Calculated properties

## amorphous Si3N4 with 4.3 NH2 and 4.3 NH per nm², reaction [C5H9O2]* + Hf(NMe2)4 → NMe2* + [C5H9O2]Hf(NMe2)3 (Hf(NMe2)4 = tetrakis(dimethylamido)hafnium) at a full inhibitor layer of pivalic acid (bound by tBuCOOH + NH2* → C5H9O2* + NH3; 3.4 per nm²), less one molecule per cell,, 1.16 nm² cell, gas at 10 Pa
transition-state theory on optB88-vdW//r2SCAN+rVV10 results
remark: not checked against measurements; from a constrained structure, not a true saddle; its edge-sharing tetrahedra may be unusually reactive; one patch of a glass that a learned potential made; the final products' energy is unknown; the slab has a lower form; with estimated vibrations
log10 of the site-normalized net reaction rate in s⁻¹ at 150 °C, with competing channels neglected: -39.7
log10 of the site-normalized net reaction rate in s⁻¹ at 250 °C, with competing channels neglected: -33.4
log10 of the site-normalized net reaction rate in s⁻¹ at 350 °C, with competing channels neglected: -29.1

## amorphous SiO2 with 4.1 OH/nm², reaction BuNH2 → C4H10N* + H* (by N-H scission, opening one of the surface's Si-O bonds; BuNH2 = butylamine), 1.45 nm² periodic slab, gas held at 10 Pa
transition-state theory on HSE06-D3(BJ)//r2SCAN+rVV10 results
remark: r2SCAN+rVV10 missed its lab check on sticking probabilities; one patch of a glass that a learned potential made; the product can fall back, so it assumes a further step that takes 1 s; the slab has a lower form; with estimated vibrations
log10 of the site-normalized net reaction rate in s⁻¹ at 150 °C, with competing channels neglected: -8.8
log10 of the site-normalized net reaction rate in s⁻¹ at 250 °C, with competing channels neglected: -8.7
log10 of the site-normalized net reaction rate in s⁻¹ at 350 °C, with competing channels neglected: -9.6
log10 of the site-normalized net reaction rate in s⁻¹ at 450 °C, with competing channels neglected: -10.3

## Cu (111), bare, reaction [I]* + HfCp(NMe2)3 → NMe2* + [I]Hf(C5H5)(NMe2)2 (HfCp(NMe2)3 = (cyclopentadienyl)tris(dimethylamido)hafnium) at a full inhibitor layer of iodoethane (bound by EtI → C2H5* + I*; 2.7 per nm²), 1.48 nm² periodic slab, gas held at 10 Pa
transition-state theory on optB88-vdW//r2SCAN+rVV10 results
remark: not checked against measurements; from a constrained structure, not a true saddle; with estimated vibrations
log10 of the site-normalized net reaction rate in s⁻¹ at 150 °C, with competing channels neglected: -14.8
log10 of the site-normalized net reaction rate in s⁻¹ at 250 °C, with competing channels neglected: -12.5
log10 of the site-normalized net reaction rate in s⁻¹ at 350 °C, with competing channels neglected: -10.8

## hydroxylated monoclinic ZrO2(-111), with 4.5 bridging OH per nm², reaction [C6H6N]* + MoCl5 → Cl* + [C6H6N]MoCl4* at a full inhibitor layer of aniline (bound by aniline + OH* → C6H6N* + H2O; 2.3 per nm²), 1.33 nm² cell, gas at 10 Pa
transition-state theory on rev-vdW-DF2//r2SCAN+rVV10 results
remark: not checked against measurements; from a constrained structure, not a true saddle; in the adsorbed product the ligand only bridges to the surface; the product can fall back, so it assumes a further step that takes 1 s; with estimated vibrations
log10 of the site-normalized net reaction rate in s⁻¹ at 250 °C, with competing channels neglected: -0.1
log10 of the site-normalized net reaction rate in s⁻¹ at 400 °C, with competing channels neglected: -2.6
log10 of the site-normalized net reaction rate in s⁻¹ at 550 °C, with competing channels neglected: -4.6

## bare TiN(100), reaction [C5H7O2]* + Mo(C6H6)2 → [C5H7O2]Mo(C6H6)* + C6H6 at a full inhibitor layer of acetylacetone (enol) (bound by Hacac → C5H7O2* + ½ H2; 3.4 per nm²), less one molecule per cell,, 1.78 nm² cell, gas at 10 Pa
transition-state theory on rev-vdW-DF2//r2SCAN+rVV10 results
remark: not checked against measurements; a structure isn't fully relaxed; from a constrained structure, not a true saddle; its electronic state is in doubt; the top may be a constrained point on the way into the layer; with estimated vibrations
log10 of the site-normalized net reaction rate in s⁻¹ at 150 °C, with competing channels neglected: -15.9
log10 of the site-normalized net reaction rate in s⁻¹ at 250 °C, with competing channels neglected: -12.9
log10 of the site-normalized net reaction rate in s⁻¹ at 350 °C, with competing channels neglected: -10.8

## Mo (110), bare, reaction SiH3(NiPr2) → SiH3* + NiPr2* (SiH3(NiPr2) = (diisopropylamino)silane) at a full inhibitor layer of aniline (bound by aniline → C6H6N* + ½ H2; 2.6 per nm²), 1.54 nm² periodic slab, gas held at 10 Pa
transition-state theory on rev-vdW-DF2//r2SCAN+rVV10 results
remark: not checked against measurements; from a constrained structure, not a true saddle; the final products' energy is unknown; the inhibitors move aside, over an unknown barrier; with estimated vibrations
log10 of the site-normalized net reaction rate in s⁻¹ at 150 °C, with competing channels neglected: -52.1
log10 of the site-normalized net reaction rate in s⁻¹ at 250 °C, with competing channels neglected: -42.5
log10 of the site-normalized net reaction rate in s⁻¹ at 350 °C, with competing channels neglected: -35.9

## amorphous HfO2 with 6.7 OH/nm², reaction O-[C4H12NSi]* + HfCp(OMe)3 → O-Hf(C5H5)(OMe)2* + [C4H12NSi]OMe (HfCp(OMe)3 = (cyclopentadienyl)trimethoxohafnium) at a full inhibitor layer of bis(dimethylamino)dimethylsilane (bound by SiMe2(NMe2)2 + H* → SiC4H12N* + C2H7N; 1.7 per nm²), 1.19 nm² periodic slab, gas held at 10 Pa
transition-state theory on optB88-vdW//r2SCAN+rVV10 results
remark: not checked against measurements; no saddle was found; one patch of a glass that a learned potential made; the products lie above the transition state; with estimated vibrations
log10 of the site-normalized net reaction rate in s⁻¹ at 150 °C, with competing channels neglected: -5.3
log10 of the site-normalized net reaction rate in s⁻¹ at 250 °C, with competing channels neglected: -5.7
log10 of the site-normalized net reaction rate in s⁻¹ at 350 °C, with competing channels neglected: -6.0

## Ru (0001), bare, reaction Ru(tmm)(CO)3 → C7H5O3Ru* + H* (by C-H scission; Ru(tmm)(CO)3 = tricarbonyl(trimethylenemethane)ruthenium) at a full inhibitor layer of N,N-dimethylaniline (bound by PhNMe2 → C8H10N* + ½ H2; 1.9 per nm²), 1.57 nm² periodic slab, gas held at 10 Pa
transition-state theory on optB88-vdW//r2SCAN+rVV10 results
remark: not checked against measurements; assumes that the H is carried off; the inhibitors move aside, over an unknown barrier; with estimated vibrations
log10 of the site-normalized net reaction rate in s⁻¹ at 150 °C, with competing channels neglected: -14.9
log10 of the site-normalized net reaction rate in s⁻¹ at 250 °C, with competing channels neglected: -12.3
log10 of the site-normalized net reaction rate in s⁻¹ at 350 °C, with competing channels neglected: -10.5

## amorphous Al2O3 with 7.2 OH/nm², reaction OH* + MeSH → SMe* + H2O (MeSH = methanethiol), 1.11 nm² periodic slab, gas held at 10 Pa
transition-state theory on rev-vdW-DF2//r2SCAN+rVV10 results
remark: this method missed its lab check on sticking probabilities; no saddle was found; one patch of a glass that a learned potential made; the product isn't quite the equation's; the slab has a lower form
log10 of the site-normalized net reaction rate in s⁻¹ at 150 °C, with competing channels neglected: -6.7
log10 of the site-normalized net reaction rate in s⁻¹ at 250 °C, with competing channels neglected: -5.3
log10 of the site-normalized net reaction rate in s⁻¹ at 350 °C, with competing channels neglected: -4.2
log10 of the site-normalized net reaction rate in s⁻¹ at 450 °C, with competing channels neglected: -3.5

## amorphous Ta2O5 with 4.7 OH/nm², reaction O-H* + Hf(MeCp)2Me2 → O-Hf(MeCp)Me2* + MeCpH (Hf(MeCp)2Me2 = dimethylbis(methylcyclopentadienyl)hafnium), 1.27 nm² periodic slab, gas held at 10 Pa
transition-state theory on r2SCAN+rVV10 results
remark: this method missed its lab check on sticking probabilities; one patch of a glass that a learned potential made; the slab has a lower form; with estimated vibrations
log10 of the site-normalized net reaction rate in s⁻¹ at 150 °C, with competing channels neglected: -2.4
log10 of the site-normalized net reaction rate in s⁻¹ at 250 °C, with competing channels neglected: -1.2
log10 of the site-normalized net reaction rate in s⁻¹ at 350 °C, with competing channels neglected: -1.4
log10 of the site-normalized net reaction rate in s⁻¹ at 450 °C, with competing channels neglected: -1.5

## model native oxide of W: a-WO3, 4.1 OH nm⁻², reaction [C2H3O2]* + Ru(tmm)(CO)3 → [C2H3O2]Ru(tmm)(CO)2* + CO (Ru(tmm)(CO)3 = tricarbonyl(trimethylenemethane)ruthenium) at a full inhibitor layer of acetic acid (bound by AcOH + OH* → C2H3O2* + H2O; 3.4 per nm²), 1.46 nm² periodic slab, gas held at 10 Pa
transition-state theory on optB88-vdW//r2SCAN+rVV10 results
remark: not checked against measurements; an unconfirmed saddle; one patch of a glass that a learned potential made; with estimated vibrations
log10 of the site-normalized net reaction rate in s⁻¹ at 150 °C, with competing channels neglected: -13.4
log10 of the site-normalized net reaction rate in s⁻¹ at 250 °C, with competing channels neglected: -10.9
log10 of the site-normalized net reaction rate in s⁻¹ at 350 °C, with competing channels neglected: -9.3

## AlN(0001) fully covered by NH2 and NH3 in a 3:1 ratio, one per top Al site, reaction N-H* + Ru(chd)(CO)3 → N-Ru(CO)3(chd·H)* (with further changes of bonds; Ru(chd)(CO)3 = tricarbonyl(1,3-cyclohexadiene)ruthenium), 1.00 nm² periodic slab, gas held at 10 Pa
transition-state theory on r2SCAN+rVV10 results
remark: this method missed its lab check on sticking probabilities; includes a surface proton's move; other bonds change too; the polar slab has an unscreened field; the product can fall back, so it assumes a further step that takes 1 s; with estimated vibrations
log10 of the site-normalized net reaction rate in s⁻¹ at 150 °C, with competing channels neglected: -29.1
log10 of the site-normalized net reaction rate in s⁻¹ at 250 °C, with competing channels neglected: -26.1
log10 of the site-normalized net reaction rate in s⁻¹ at 350 °C, with competing channels neglected: -24.0
log10 of the site-normalized net reaction rate in s⁻¹ at 450 °C, with competing channels neglected: -22.6

## H-passivated 4H-SiC(0001) with one H atom per top-layer Si, reaction Mo(CO)6 → Mo(CO)5* + CO, 0.98 nm² periodic slab, gas held at 10 Pa
transition-state theory on rev-vdW-DF2//r2SCAN+rVV10 results
remark: this method missed its lab check on sticking probabilities; on the hexagonally stacked one of this polytype's two terraces; the saddle may be that of another motion
log10 of the site-normalized net reaction rate in s⁻¹ at 150 °C, with competing channels neglected: -15.1
log10 of the site-normalized net reaction rate in s⁻¹ at 250 °C, with competing channels neglected: -12.0
log10 of the site-normalized net reaction rate in s⁻¹ at 350 °C, with competing channels neglected: -9.8
log10 of the site-normalized net reaction rate in s⁻¹ at 450 °C, with competing channels neglected: -8.2

## W (110), bare, reaction Hf(OtBu)4 → Hf(OtBu)3* + OtBu* (Hf(OtBu)4 = tetrakis(tert-butoxo)hafnium) at a full inhibitor layer of butanal (bound by butanal → C4H7O* + ½ H2; 4.0 per nm²), 1.48 nm² periodic slab, gas held at 10 Pa
transition-state theory on optB88-vdW//r2SCAN+rVV10 results
remark: not checked against measurements; from a constrained structure, not a true saddle; the final products' energy is unknown; with estimated vibrations
log10 of the site-normalized net reaction rate in s⁻¹ at 150 °C, with competing channels neglected: -58.1
log10 of the site-normalized net reaction rate in s⁻¹ at 250 °C, with competing channels neglected: -48.4
log10 of the site-normalized net reaction rate in s⁻¹ at 350 °C, with competing channels neglected: -41.8

## Co (0001), bare, reaction [C5H7O2]* + Hf(NMe2)4 → NMe2* + [C5H7O2]Hf(NMe2)3* (Hf(NMe2)4 = tetrakis(dimethylamido)hafnium) at a full inhibitor layer of acetylacetone (enol) (bound by Hacac → C5H7O2* + ½ H2; 2.7 per nm²), less one molecule per cell,, 1.47 nm² periodic slab, gas held at 10 Pa
transition-state theory on rev-vdW-DF2//r2SCAN+rVV10 results
remark: not checked against measurements; from a constrained structure, not a true saddle; the product can fall back, so it assumes a further step that takes 1 s; with estimated vibrations
log10 of the site-normalized net reaction rate in s⁻¹ at 150 °C, with competing channels neglected: -11.3
log10 of the site-normalized net reaction rate in s⁻¹ at 250 °C, with competing channels neglected: -12.6
log10 of the site-normalized net reaction rate in s⁻¹ at 350 °C, with competing channels neglected: -13.6

## dimerized Si(100)-(2×1) surface saturated with one H atom per dimer atom, reaction aniline → NHPh* + H* (by N-H scission, opening one of the surface's Si-Si bonds), 1.18 nm² periodic slab, gas held at 10 Pa
transition-state theory on HSE06-D3(BJ)//r2SCAN+rVV10 results
remark: r2SCAN+rVV10 missed its lab check on sticking probabilities; the product can fall back, so it assumes a further step that takes 1 s; the saddle covers only part of the step
log10 of the site-normalized net reaction rate in s⁻¹ at 150 °C, with competing channels neglected: -8.2
log10 of the site-normalized net reaction rate in s⁻¹ at 250 °C, with competing channels neglected: -7.2
log10 of the site-normalized net reaction rate in s⁻¹ at 350 °C, with competing channels neglected: -7.9
log10 of the site-normalized net reaction rate in s⁻¹ at 450 °C, with competing channels neglected: -8.6